Calculated properties

## Al$_2$Pt$_2$Lu [P4/nmm, No. 129], -1% strain applied along the [110] axis
DFT (r2SCAN) results
a-axis length: 4.064 angstrom
unit cell dimension c: 10.71 angstrom
density: 11.62 g/cc
average nearest-neighbor distance: 2.588 angstrom
shortest Al–neighbor distance in the first coordination shell: 2.428 angstrom
longest Al bond length in the first coordination shell: 2.529 angstrom

## Ga$_3$PtY$_4$ [Imm2, No. 44], pressurized to 1.5 GPa
DFT (r2SCAN) results
a-axis length: 3.941 angstrom
b-axis lattice constant: 4.313 angstrom
unit cell dimension c: 21.67 angstrom
density: 6.852 g/cc
average nearest-neighbor distance: 2.822 angstrom
shortest Pt–neighbor distance in the first coordination shell: 2.766 angstrom